First-principles data

DFT (r2SCAN) predicts that Ra4HfZr2TaO12 (P4/mmm) has a density of 9.10 g/cm³, an energy above competing phases of 17 meV/atom, a cohesive energy of 6.69 eV/atom and a states at Fermi level of 0.17 per eV per atom.

DFT (r2SCAN) gives the (100) surface of Bi6Ti4O17 (P1) a surface energy of 0.86 J/m2.

a fit to the RPA's screening (on r2SCAN's bands) gives Ca3GeO5 (P4/ncc) an inverse range of the screening of 1.38 Å⁻¹.

DFT (r2SCAN) predicts that SrBe2N2 (P4/mbm) has a density of 3.70 g/cm³, an energy above competing phases of 23 meV/atom and a cohesive energy of 4.99 eV/atom.

DFT (r2SCAN) gives Hf2AsN2 (P-3m1) a shear modulus of 50 GPa and a Young's modulus of 135 GPa.

r2SCAN+rVV10 predicts that BaAc2S4 (I-42d) has a volume of 27.1 Å³/atom.

hybrid DFT (HSE06) predicts that TlAlO2(OH)2 (Pc) has a computed least direct gap of 2.99 eV.

DFT (r2SCAN) predicts that Al2TeO6 (P-31m) has a depth of the self-trapped hole's level of 1.66 eV and a hole self-trapping energy of 0.58 eV.

DFT (r2SCAN) gives insizwaite (platinum dibismuthide) a density of 13.13 g/cm³, an energy above competing phases of 13 meV/atom, a cohesive energy of 3.68 eV/atom and a states at Fermi level of 0.28 per eV per atom. Measurements on PtBi2 (Pa-3) find a density of 13.526 g/cm³ (pyrite, 298 K).

DFT (r2SCAN) predicts that In3Ir(BO3)4 (P-1) has a shear modulus of 82 GPa and a Young's modulus of 215 GPa.

DFT (r2SCAN) predicts that a (11-1)-oriented Bi2Mg16Cd7Te23 surface (P1) has a surface energy of 0.47 J/m2.

DFT (r2SCAN) gives Mo2Au2CO2 (R-3m) a net moment of 0.00 μB/atom.

hybrid DFT (HSE06) predicts that Na3Ge3TaSi2O14 (P1) has a computed least direct gap of 4.93 eV and a computed band gap with spin-orbit coupling of 4.91 eV.

DFT (r2SCAN) predicts that a (100)-oriented Zr2TiSi2 surface (P4/mbm) has a work function of 3.70 eV.

hybrid DFT (HSE06) predicts that Ba2SrWO6 (C2/m) has a computed least direct gap of 4.45 eV and a computed band gap with spin-orbit coupling of 4.30 eV.

DFT (r2SCAN) gives the dilute limit of Cu doping in ScTi4N5 (Immm) a heat of solution of Cu of 1.64 eV, a heat of solution of Cu at saturation of 1.64 eV, a change of volume by one atom of Cu of 1.1 Å³ and an excess of the heat at saturation over that from the element of 0.00 eV.

DFT (r2SCAN) predicts that Ba2BiInO6 (Fm-3m) has a volume of 15.2 Å³/atom.

DFT (r2SCAN) predicts that LiTaTeO6 (P42nm) has an energy of formation of -2.10 eV/atom.

DFT (r2SCAN) predicts that Gd16MnSi7O40 (P1) (remark: the magnetic order is undecided) has a largest atomic moment of 6.88 μB, a magnetisation of 0.24 T and a lead of parallel spins over the best other order of -2 meV per magnetic atom.

r2SCAN with independent particles and HSE06's gap predicts that Gd8Si4O19 (P1) (gap: HSE06, wavelength: 589, thickness: 500) has a spread of the onset of absorption between polarisations of 0.03 eV, an absorption coefficient at 589 nm of 0.00 per μm, a limiting solar efficiency of a film 500 nm thick of 0.0 %, an electronic permittivity by independent particles of 3.61 and a Abbe number of 41.3.

DFT (r2SCAN) gives a (112)-oriented Mg6TiO8 surface (C2/m) a surface energy of 1.03 J/m2.

r2SCAN+rVV10 predicts that BiO(HCO3) (P21/c) has a volume of 10.8 Å³/atom.

r2SCAN+rVV10 predicts that ZnGa2TeSe3 (P1) has a net moment of 0.00 μB/atom.

DFT (r2SCAN) gives Ca2ZrO4 (Pmc21) a bulk modulus of 122 GPa.